Simulation summary

According to GW (G0W0@PBE), rock-salt RbBr in Fm-3m has a calculated E_g^dir of 6.853 eV. Measurements on it find a band gap of 7.4 eV (rocksalt).
At the HSE06@PBE level, Mg2ZnO3 in P-6m2 (+0.5% biaxial strain in the (0001) plane) shows a calculated E_g^dir of 4.266 eV.